Simulation summary

cubic perovskite BaMoO$_{3}$; DFT (r2SCAN); magnetic moment per atom 0.00 μB per atom
Ag$_{2}$InGaS$_{4}$ (space group I$\bar{4}$); DFT (r2SCAN); magnetic moment per atom 0.00 μB per atom